First-principles data

Calculations on Al2Ti [Fm-3m, cubic] with PW91 yield a Fermi-surface average of vF of 4.082 10⁵ m/s.
With PBE, we obtain for AsNbPTa [Imm2, orthorhombic] (biaxially strained by +3% in the (010) plane, cell otherwise fixed) a Fermi-surface average of vF of 3.206 10⁵ m/s.
Calculations on ClCuPSc [R3m, rhombohedral] (with the lattice vectors of CuScAsCl) with r2SCAN+D3(BJ)-ATM yield a Fermi-surface average of vF of 2.658 10⁵ m/s, a spin polarization around the Fermi energy of 66.60 % and a maximum local spin moment of 0.180 μB.
Calculations on AlAgCu2 [P-3m1] with PBEsol yield a Fermi-surface average of vF of 8.191 10⁵ m/s, an isotropic shear modulus μ (Hill approximation) of 44.40 GPa, a Hill Young's modulus EH of 119.6 GPa, an elastic stiffness c11 of 181.0 GPa, an elastic stiffness c12 of 108.8 GPa and an elastic stiffness c13 of 88.90 GPa.